First-principles data

Within PET-OMAD-S (machine-learned potential), cubic Ba₃CdF₈ [Pm3̄m] (remark: doubtful: the cell and its end members may not have kept one structure) is found to have an energy of mixing from CdF2 and BaF2 in the Fm-3m structure of 43.42 meV/atom.